We ran PET-OMat-S (machine-learned potential) on In4NP2As (space group C2) and found that its aggregate compressional wave velocity VP is 4.478 km/s, its S-wave velocity of the polycrystalline material is 2.433 km/s and its elastic-constant Debye temperature TD is 280.0 K.
When Ni2GaSnAl intermetallic (space group P21/m) is calculated with GGA-PBEsol, the aggregate compressional wave velocity VP is 5.383 km/s, the S-wave velocity of the polycrystalline material is 2.941 km/s and the elastic-constant Debye temperature TD is 397.4 K.
We ran LDA on NbCoNiAl intermetallic (space group F-43m) (remark: doubtful) and found that its aggregate compressional wave velocity VP is 5.920 km/s, its S-wave velocity of the polycrystalline material is 2.266 km/s and its elastic-constant Debye temperature TD is 329.5 K.
We ran MACE-MPA-0 (machine-learned potential) on Ba3GeO (space group Pm-3m) (lattice fixed to that of Ba3SnO) and found that its aggregate compressional wave velocity VP is 3.254 km/s, its S-wave velocity of the polycrystalline material is 1.893 km/s and its elastic-constant Debye temperature TD is 194.6 K.
When CrMnCo4Al2 intermetallic (space group P4/mmm) is calculated with r²SCAN, the aggregate compressional wave velocity VP is 6.992 km/s, the S-wave velocity of the polycrystalline material is 3.940 km/s and the elastic-constant Debye temperature TD is 580.5 K.
We ran GGA-PBEsol on Fe2CrCSn (space group P4/mmm) and found that its aggregate compressional wave velocity VP is 6.328 km/s, its S-wave velocity of the polycrystalline material is 3.597 km/s and its elastic-constant Debye temperature TD is 529.2 K.
We ran r²SCAN on Zr2Co3NiSi4 (space group C222) and found that its aggregate compressional wave velocity VP is 7.183 km/s, its S-wave velocity of the polycrystalline material is 4.161 km/s and its elastic-constant Debye temperature TD is 579.1 K.
When yttrium chromium nickel germanide (Y2CrNiGe4) (space group Amm2) is calculated with GGA-PBEsol (remark: not the ground state), the aggregate compressional wave velocity VP is 4.447 km/s, the S-wave velocity of the polycrystalline material is 1.967 km/s and the elastic-constant Debye temperature TD is 251.6 K.